Simulation summary

non-crystalline In-Zn oxide of metal composition In:Zn = 5:1, In atom (bonded to 5 O; 3.60 Å from the defect) at an O vacancy (charge +2; the missing O was bonded to 2 In and 1 Zn; nearest metals Zn at 2.3 Å, In at 2.3 Å, In at 2.5 Å, Zn at 3.0 Å and Zn at 3.1 Å) by DFT-r2SCAN (remark: such values missed their lab check, which had only other elements; a learned potential made the glass; the sign means little, as η is near 1) -> ¹¹⁵In NMR quadrupolar coupling parameter C_Q 207 MHz, ηQ 0.98